First-principles data

aluminum nitride, Be-Ge pair (Be_Al–Ge_Al), charge +1, spin 1/2, about C1 symmetry, nucleus: Al with 4 N at 1.87 to 1.90 Å, 1.89 Å from the atom with the most spin by r2SCAN on HSE06 geometries (remark: the isotropic part lacks core polarization) => ²⁷Al Fermi contact coupling A_iso -26.7 MHz, b(²⁷Al) = (A∥ − A_iso)/2 0.74 MHz
corundum (aluminum oxide), C-Cu pair (C_O–Cuᵢ), charge +1, spin 1, about C1 symmetry, nucleus: Al with 5 O at 1.84 to 2.04 Å and 1 C at 2.02 Å, 2.02 Å from the atom with the most spin by PBEsol on HSE06 geometries (remark: the isotropic part lacks core polarization) => ²⁷Al Fermi contact coupling A_iso 23.2 MHz, b(²⁷Al) = (A∥ − A_iso)/2 3.31 MHz